Simulation summary

HSE06 predicts that orthorhombic CsInBr3 in Imm2 ((001) in-plane biaxial strain of -4.5%, no out-of-plane cell relaxation) has a theoretical minimum direct band gap of 3.535 eV.